Computed values

When Cr_i in diamond cubic silicon (+1 charge state with 5 unpaired e⁻) is calculated with r2SCAN + T-matrix (remark: not checked against measurements; leaves out scattering by the defect's spin or reorientation), the phonon frequency at the scattering resonance is 3.2 THz.

We ran r2SCAN + T-matrix and Boltzmann transport on Er_Si in β-silicon nitride (-1 charge state, excluding phonon scattering by free carriers, isotropic average) (remark: this method missed its lab check on dopants that give free carriers; the defect's scattering is probably a little low; this method makes the pure crystal's conductivity far too high; a defect's relative effect may be much too large) and found that its concentration of defects at which the phonon thermal conductivity at 300 K falls by 10% is 1.3e+18 cm^-3 and its concentration of defects at which the phonon thermal conductivity at 300 K falls by 50% is 2.1e+19 cm^-3.